Computed values

Y-doped InAs (F-43m, 2.8×10²⁰ cm⁻³, 1.56% of In sites substituted), regular array of uncharged dopant atoms, r2SCAN+rVV10-optimized cell of the undoped host, spin-orbit effects omitted by LAK on r2SCAN geometries (remark: not checked against measurements) -> mean height above the valence-band top of the Y d level resonant with the conduction band 2.43 eV, E_min − E_VBM for the Y d level in the conduction band 2.23 eV, upper edge of the Y d level in the conduction band relative to the VBM 2.60 eV, proportion of states occupied in the conduction-band Y d level 0.0 %, degree of localisation on Y of the Y d level in the conduction band 40 %